Calculated properties

Compound, Space group, Case, Method, Remark, Result
carbon, #227, "substitutional Cl impurity (ClC), charge +1, spin 1, about C2v symmetry, nucleus: C with 4 C at 1.48 to 1.56 Å, 1.48 Å from the atom with the most spin, mean of 2 alike", r²SCAN on HSE06 geometries, in a test radical the isotropic part was over 25% off the all-electron value, ¹³C isotropic hyperfine parameter a_iso -6.56 MHz; b(¹³C) (where A∥ = a + 2b) -0.42 MHz
4H-silicon carbide, -, "C–F defect pair (Cᵢ–Fᵢ), 4H polytype, charge -2, spin 1/2, about Cs symmetry, nucleus: C with 4 Si at 1.84 to 1.90 Å, 2.64 Å from the atom with the most spin, mean of 2 alike", PBEsol on HSE06 geometries, -, ¹³C isotropic hyperfine parameter a_iso 60.6 MHz; b(¹³C) (where A∥ = a + 2b) 4.82 MHz; site spin magnetisation (Voronoi-cell integration) 0.056 electrons